Simulation summary

We ran r2SCAN on PrOsH5 [Cmcm] and found that its Os–H nearest-neighbor distance is 1.69 Å and its Pr–H nearest-neighbor distance is 2.39 Å.

When Mo2Rh9Cu [P4/mmm] is calculated with r2SCAN, the Mo–Rh nearest-neighbor distance is 2.61 Å, the first-neighbor distance r(Rh–Rh) is 2.68 Å and the Rh–Cu nearest-neighbor distance is 2.70 Å.

We ran r2SCAN on TiPt5Ga [P4/mmm] and found that its Pt–Ga nearest-neighbor distance is 2.55 Å, its first-neighbor distance r(Pt–Pt) is 2.76 Å and its Ti–Pt nearest-neighbor distance is 2.76 Å.

We ran r2SCAN on Cr3Ni2Rh3 [Immm] and found that its Cr–Ni nearest-neighbor distance is 2.55 Å, its Ni–Rh nearest-neighbor distance is 2.58 Å and its Cr–Rh nearest-neighbor distance is 2.61 Å.